PET-OMAD-S (machine-learned potential) gives hR24-B₃W a bulk modulus of 268 GPa. GFN1-xTB (tight binding) gives Al₃AsP₂ (I4̄m2) a bulk modulus of 69 GPa. PET-OMAD-S (machine-learned potential) predicts that Cu₃S₃TeV (R3m) has a bulk modulus of 46 GPa. PET-OMat-S (machine-learned potential) gives N₃Nb₂V₄ (C2) a bulk modulus of 247 GPa. PET-OMAD-S (machine-learned potential) predicts that InO₃Sc (P6₃/mmc) has a bulk modulus of 159 GPa. PBEsol predicts that LaGeNO2 (Imma) has a bulk modulus of 188 GPa. PBEsol gives Cu3SbTe4 (I-42m) a bulk modulus of 58 GPa. PBEsol gives AgCs₄Cu₃ (Pmm2) a bulk modulus of 12 GPa. PBEsol predicts that Na2TiCrTe4 (P2/m) has a bulk modulus of 39 GPa. PBEsol gives GaIn₅Sb₆ (C222) a bulk modulus of 44 GPa. SevenNet-l3i5 (machine-learned potential) gives C₃NTi₄ (Pm3̄m) a bulk modulus of 248 GPa. HSE06 gives HI₂Rb (I4/mcm) a bulk modulus of 8 GPa. EAM (force field) gives Co₂Ni₈PdPt (C2/m) a bulk modulus of 188 GPa. PET-OMAD-S (machine-learned potential) predicts that GaIn₂Sb₃ (I4̄m2) has a bulk modulus of 44 GPa. PET-OMAD-S (machine-learned potential) predicts that BiRuSe (P2₁/c) has a bulk modulus of 113 GPa. PET-OMat-S (machine-learned potential) gives AuCuMgY (F4̄3m) a bulk modulus of 76 GPa. PBEsol gives Ge₃SSe₂ (C2/c) a bulk modulus of 68 GPa. PET-OMat-S (machine-learned potential) gives Mg₃S₄Se₂Sn₃ (P3m1) a bulk modulus of 59 GPa. vdW-DF2 gives PRu₂Si (P4/mmm) a bulk modulus of 180 GPa. PBEsol predicts that GeN₈Si₃Zn₄ (P1) has a bulk modulus of 201 GPa. PET-MAD-S 1.6 (machine-learned potential) gives AgIn₂LiSe₃Te (P1) a bulk modulus of 37 GPa. PBEsol gives Cd6ZnSe3Te4 (R3m) a bulk modulus of 46 GPa. PBEsol gives Al2S2Se (Imm2) a bulk modulus of 33 GPa. PBEsol predicts that Au₃HgMg₂Y₂ (I4mm) has a bulk modulus of 78 GPa.